Crystal, Space group, Functional, Remark, Result, measured
BaPbTi2O6, Amm2, PBEsol, -, density 7.074 g/cm³; mean distance to the nearest neighbour 2.031 Å; lattice constant a 7.849 Å; lattice constant b 5.635 Å; lattice constant c 5.692 Å; mean distance from the Pb site to its 12 nearest neighbours 2.816 Å, -
antiperovskite ZnCo3C, -, PBE, -, density 8.162 g/cm³; mean distance to the nearest neighbour 2.017 Å; lattice constant a 3.726 Å; mean distance from the Zn site to its 12 nearest neighbours 2.634 Å, -
Cu, Fm-3m, PBE, doubtful, density 8.798 g/cm³, density 8890 kg/m³ (fcc)
AuGaSeTe, I2_12_12_1, LDA, -, density 7.558 g/cm³; mean distance to the nearest neighbour 2.517 Å; lattice constant a 5.951 Å; lattice constant b 5.997 Å; lattice constant c 11.65 Å; mean distance from the Au site to its 4 nearest neighbours 2.613 Å, -